Calculated properties

Formula  Symmetry  Case  Theory  Remark  Result
diamond cubic Si  -  substitutional Pd impurity (PdSi)  DFT-r2SCAN  the spin is unsure  unpaired electrons (charge +2) 0.0; unpaired electrons (charge +1) 1; local moment on the Pd atom (charge +1, in its PAW sphere) 0.17 μB
zircon (ZrSiO$_4$)  -  Sr substituting for Si (SrSi)  DFT-r2SCAN  the spin is unsure  unpaired electrons (charge 0) 0.0; unpaired electrons (charge -1) 1; unpaired electrons (charge -2) 0.0
ferroelectric LiTaO3  R3c  interstitial Ag  DFT-r2SCAN  a lower state may be missing; the spin is unsure; the guest may have taken a host atom's site  unpaired electrons (charge +5) 0.0; unpaired electrons (charge +4) 1; unpaired electrons (charge +3) 2; unpaired electrons (charge +2) 1; unpaired electrons (charge +1) 0.0; local moment on the Ag atom (charge +4, in its PAW sphere) 0.30 μB
luzonite-type Ga$_3$AlAs$_4$  -  Co substituting for Al (CoAl), chemically ordered alloy  DFT-r2SCAN  -  unpaired electrons (charge 0) 2; unpaired electrons (charge -1) 3; local moment on the Co atom (charge 0, in its PAW sphere) 1.81 μB; local moment on the Co atom (charge -1, in its PAW sphere) 2.22 μB
MgZnSe$_2$  P$\bar{4}$m2  Zr substituting for Zn (ZrZn), chemically ordered alloy  r2SCAN+rVV10  the spin is unsure  unpaired electrons (charge +2) 0.0; unpaired electrons (charge +1) 1; unpaired electrons (charge 0) 2; local moment on the Zr atom (charge +1, in its PAW sphere) 0.64 μB; local moment on the Zr atom (charge 0, in its PAW sphere) 1.20 μB
Al7BN8  Cm  Co on Al's site, an ordered alloy, on the 4b site with 4 N neighbours at a mean 1.90 Å  DFT-r2SCAN  -  unpaired electrons (charge +3) 3; unpaired electrons (charge +2) 0.0; unpaired electrons (charge 0) 4; unpaired electrons (charge -1) 3; unpaired electrons (charge -2) 2; local moment on the Co atom (charge +3, in its PAW sphere) 2.35 μB
3R-MoS2  R3m  interstitial Mn  r2SCAN+rVV10  a lower state may be missing  unpaired electrons (charge +2) 5; unpaired electrons (charge +1) 4; unpaired electrons (charge -1) 2; local moment on the Mn atom (charge +2, in its PAW sphere) 4.20 μB; local moment on the Mn atom (charge +1, in its PAW sphere) 3.98 μB; local moment on the Mn atom (charge -1, in its PAW sphere) 3.22 μB
rhombohedral YOF  -  Nb substituting for Y (NbY)  DFT-r2SCAN  the spin is unsure  unpaired electrons (charge +2) 0.0; unpaired electrons (charge +1) 1; unpaired electrons (charge 0) 2; local moment on the Nb atom (charge +1, in its PAW sphere) 0.78 μB; local moment on the Nb atom (charge 0, in its PAW sphere) 1.53 μB
FeSi-type RuSi  -  Au interstitial (Au$_\text{i}$)  DFT-r2SCAN  the spin is unsure; a lower state may be missing  unpaired electrons (charge +1) 0.0; unpaired electrons (charge 0) 1; unpaired electrons (charge -1) 0.0; local moment on the Au atom (charge 0, in its PAW sphere) 0.00 μB
CuAu-I GaAlAs$_2$  -  Nb substituting for Al (NbAl), chemically ordered alloy  DFT-r2SCAN  the spin is unsure  unpaired electrons (charge +2) 0.0; unpaired electrons (charge +1) 1; unpaired electrons (charge 0) 2; local moment on the Nb atom (charge +1, in its PAW sphere) 0.71 μB; local moment on the Nb atom (charge 0, in its PAW sphere) 1.32 μB
InAlP$_2$  P$\bar{4}$m2  Si substituting for P (SiP)  DFT-r2SCAN  -  unpaired electrons (charge +1) 0.0; unpaired electrons (charge 0) 1; unpaired electrons (charge -1) 0.0; local moment on the Si atom (charge 0, in its PAW sphere) 0.14 μB
cristobalite-like GeSe$_2$  I$\bar{4}$2d  Au interstitial (Au$_\text{i}$)  r2SCAN+rVV10  a lower state may be missing  unpaired electrons (charge +1) 0.0; unpaired electrons (charge 0) 1
sellaite (MgF$_2$)  -  Au substituting for Mg (AuMg)  DFT-r2SCAN  the spin is unsure  unpaired electrons (charge +2) 1; unpaired electrons (charge +1) 2; unpaired electrons (charge 0) 1; unpaired electrons (charge -1) 0.0; unpaired electrons (charge -3) 0.0; local moment on the Au atom (charge +2, in its PAW sphere) 0.47 μB
HfZrO$_4$  Cmmm  Cr substituting for Zr (CrZr)  DFT-r2SCAN  -  unpaired electrons (charge +2) 0.0; unpaired electrons (charge +1) 1; unpaired electrons (charge 0) 2; unpaired electrons (charge -1) 3; unpaired electrons (charge -2) 4; local moment on the Cr atom (charge +1, in its PAW sphere) 1.18 μB
InAl$_7$N$_8$  Cm  Ba substituting for In (BaIn), chemically ordered alloy  DFT-r2SCAN  the spin is unsure  unpaired electrons (charge +1) 2; unpaired electrons (charge 0) 1; unpaired electrons (charge -1) 0.0; local moment on the Ba atom (charge +1, in its PAW sphere) 0.12 μB
alpha-Ga$_2$O$_3$  -  Ca substituting for Ga (CaGa)  DFT-r2SCAN  -  unpaired electrons (charge +1) 0.0; unpaired electrons (charge 0) 1; unpaired electrons (charge -1) 0.0